Formula & Space group & System & Method & Remark & Result \\
\hline
thermal ALD of Rh on Rh(111) using sequential Rh(acac)(cod), O$_2$ and H$_2$ pulses & - & doses: 10 Pa for 2 s then 100 Pa for 10 s then 100 Pa for 10 s, with 5 s purges, acac: acetylacetonate, cod: 1,5-cyclooctadiene & a mean-field microkinetic model on r2SCAN+rVV10//rev-vdW-DF2 (worse than guessing on published processes) & this model missed its lab check; the model has no sink for the precursor's carbon, so any that stays limits growth; the slab's lower magnetic state isn't used; no growth of Rh; that may be false, as this functional puts deposition too far uphill; not yet steady & net Rh gain per ALD cycle at a substrate temperature of 100 °C 0.00 atoms/nm² \\
clean TiO$_2$ anatase (101) & - & ordered monolayer of the amine C4H11N (R-NH2 → RNH2*, R = butyl) & r2SCAN+rVV10 on rev-vdW-DF2 geometries & this kind of calculation missed its lab check & grafting density giving the lowest per-molecule energy (of 2.58, 3.45 and 5.17) 2.58 molecules/nm² \\
the aqueous cleavage of the Si-O bond of Si(OSiH3)F2-OSiH3 (a cluster model of SiO2) by HF & - & no further explicit waters, etchant at 1 mol/L, associative path & r2SCAN-D4/SMD//B3LYP-D4 & this method missed its lab check; the change with temperature is unreliable & common logarithm of the transition-state theory (TST) rate per bond per second in 1 molar etchant at 80 °C -2.9 \\
F on an interstitial site at the (101) twin boundary in C54-structured TiSi$_2$ & - & boundary solute density of one atom per 0.80 nm², a, b and c assigned from shortest to longest axis & RPBE & not checked against measurements & E$_{seg}$,min (bulk interstitial reference in TiSi$_2$, negative = bound) -0.30 eV \\
the aqueous oxidation of the Si-Si bond of SiH2(OH)-Si(SiH3)(GeH3)2 (a cluster model of SiGe) by H2O2 & - & 3 further explicit waters, etchant at 1 mol/L, multistep oxidation & ωB97M-V/SMD//B3LYP-D4 & this method missed its lab check & electronic energy of the reactant complex relative to the isolated reactants -38.1 kJ/mol; relative electronic energy of TS1 (Si–O formation and 2 H transfers, separated reactants taken as zero) 12.3 kJ/mol; electronic energy of the first intermediate (adduct) relative to the separated reactants 9.9 kJ/mol; second-step (2 H transfers) transition-state electronic energy relative to the reactants at infinite separation 10.1 kJ/mol; INT2 (adduct) electronic energy relative to infinitely separated reactants -25.9 kJ/mol; electronic energy of the third transition state relative to the separated reactants (Si-O forms, Si-Si breaks, O-O breaks and H transfer) 30.6 kJ/mol \\
monoclinic hafnium oxide & P2$_1$/c, No. 14 & $\mathrm{S_{O}}$-$\mathrm{In_{Hf}}$ associate, charge +3, at a 4-fold site of O, C1 symmetry, local vibrational mode: the 2nd highest of 2, mainly a stretch of O-S & r2SCAN meta-GGA & may lie within the host's longitudinal optical band & normalized kinetic energy distribution (KED) weight in the mode for a neighboring O atom 1.62 Å away from the defect's S 0.44; fractional contribution of the defect's sulfur atom to the kinetic energy of the mode 0.20; fraction of the mode's kinetic energy on a nearby O atom 0.08; normalized kinetic energy distribution (KED) weight in the mode for a neighboring O atom 1.59 Å away from the defect's S 0.03 \\
electron-impact cracking of CrO$_2$I$_2$ gas to CrO$_2$I⁺ + I + 2e⁻ & - & - & B2GP-PLYP-D3(BJ)//ωB97X-D3(BJ) & not checked against measurements; the double hybrid and the other functionals disagree; includes a large, rough spin-orbit shift; a ground state's spin is unsure & reaction threshold energy from thermochemistry at 0 K 12.99 eV \\
gas-phase reaction Si(iBu)(NMe2)3 → SiH(NMe2)3 + Me2C=CH2 & - & - & transition-state theory on r2SCAN-D4//PBE0-D3(BJ) & not checked against measurements & log10 of the high-pressure-limit rate constant in s⁻¹ at 200 °C -20.0; log10 of the high-pressure-limit rate constant in s⁻¹ at 300 °C -14.2; log10 of the high-pressure-limit rate constant in s⁻¹ at 400 °C -10.1 \\
wurtzite AlN co-doped with Li (2.08% of cation sites) and Ti (4.17% of cation sites) & - & no applied stress, one SQS realization with cell contents Al$_{45}$Ti$_2$LiN$_{48}$, uniformly poled (one domain) & r2SCAN+rVV10 & not checked against measurements & stiffness tensor element c$_{11}$ 388 GPa; stiffness tensor element c$_{12}$ 139 GPa; stiffness tensor element c$_{13}$ 111 GPa; stiffness tensor element c$_{33}$ 348 GPa; stiffness tensor element c$_{44}$ 117 GPa \\
a-SiO$_2$ with an OH site density of 4.1 sites/nm² & - & reaction O-H* + Mo(cht)(CO)3 → O-Mo(CO)3(cht·H)* (Mo(cht)(CO)3 = tricarbonyl(cycloheptatriene)molybdenum) at a full inhibitor layer of trimethoxy(propyl)silane (bound by Si(nPr)(OMe)3 + H* → SiC5H13O2* + CH4O; 2.8 per nm²), less one molecule per cell,, surface cell area 1.45 nm², p = 10 Pa & transition-state theory on ωB97M-V//r2SCAN+rVV10 & not checked against measurements; an unconfirmed saddle; one patch of a glass that a learned potential made; the slab has a lower form; with estimated vibrations & lg(k/s⁻¹) for the reaction starting from the adsorbed state, 250 °C -0.9 \\
(0001) surface of β-Si$_3$N$_4$ terminated by F (6.0 nm⁻²) and NH (6.0 nm⁻²) & - & etch step (*N)2(*NH)SiF + HF(g) → (*N)2SiF2···*NH2 (HF adding across the Si-N back bond (to *NH)), simulation box with 1.50 nm² in-plane area & r2SCAN+rVV10 & not checked against measurements & adsorption energy ΔE$_{ads}$ of the unreacted species (more negative = more strongly bound) -0.24 eV; relative energy of the product (separated reactants = 0) 0.14 eV \\
amorphous Y2O3 & - & reaction Y-O + HF → Y-F + H-O of one molecule with one Y-O bond, at one 2.25 Å bond picked as typical, with the attacked Y bonded to 6 O, and the leaving O to 4 Y at angles of 97°, 100° and 149° to the bond, before the molecule comes & r2SCAN+rVV10 & a learned potential made the glass & Bader charge on the attacked Y atom 2.19 e; q$_{Bader}$(leaving O) -1.46 e \\
germanium-I & - & $\mathrm{O_{Ge}}$ defect, charge state -1, 1 unpaired electron, off-center O, resembling a vacancy-interstitial pair, phonon-carrier scattering neglected, defect concentration 1×10²⁰ cm⁻³ & PBEsol (partly with r2SCAN force constants) + T-matrix and Boltzmann transport & the same calculation in r2SCAN missed its lab check on dopants that give free carriers; leaves out scattering by the defect's spin or reorientation; from a small supercell, whose images affect the defect strongly; the host's gap nearly or wholly closes in this functional; rough, as an atom is too loosely held to be harmonic; the force constants are rough; sensitive to a small gap between the defect's levels & lattice thermal conductivity at 300 K with defect scattering from the mass difference only 44.5 W/(m·K); lattice thermal conductivity κ$_L$ at 300 K including only the force-constant perturbation of the defect 16.2 W/(m·K) \\
SnTaS$_2$ & P6$_3$/mmc, No. 194 & r2SCAN lattice parameters and atomic positions & HSE06 + Boltzmann transport with a constant mean free path & the same calculation in r2SCAN missed its lab check; may not be converged; so anisotropic that a polycrystal's value can lie far from the mean & single-band carrier concentration at 295 K from the absolute value of the mean R$_H$ 1.44 ×10²² cm⁻³; μ$_H$/λ at 295 K (mean free path λ in nm) 1.66 cm²/Vs \\
2H-tungsten disulfide & P6$_3$/mmc, No. 194 & $\mathrm{K_{W}}$ defect & G0W0@r2SCAN + r2SCAN+rVV10 relaxation energies & not converged with the cell's size; a lower state may be missing; not checked against measurements & (-2/-1) thermodynamic transition level above the valence band edge 0.80 eV \\
clean monoclinic ZrO$_2$($\bar{1}$11) surface & - & O atom (bonded to H and C, and to Zr of the surface; donating an H bond to O) of intact adsorbed hexafluoroacetylacetone (enol), coverage 0.75 × 10¹⁴ cm⁻² & r2SCAN ΔSCF on r2SCAN+rVV10 geometries & its lab check passed, but had no case like this; at best metastable, as a reacted form is lower & O 1s BE (vs. E$_{vac}$ of the adsorbate-free surface, one-point calibration to experiment) 538.38 eV; E$_B$(O 1s) − E$_B$(substrate O 1s) 3.23 eV; O 1s initial-state shift vs. the substrate line 1.76 eV; screening component of the substrate-referenced oxygen 1s binding-energy shift 1.47 eV \\